DFT results

substitutional tungsten (W_Ga) near the interface in an amorphous Al2O3-on-InGa3Zn2O8 stack, both layers amorphous, 0.6 Å into the amorphous InGa3Zn2O8 from interface 1
functional: TASK
remark: one site in one model; one charge is only metastable; includes a wider rearrangement of the stack; an unsure charge correction
(+3/+2) charge transition level above the VBM of amorphous InGa3Zn2O8: 4.08 eV
(+3/+1) charge transition level above the VBM of amorphous InGa3Zn2O8: 3.31 eV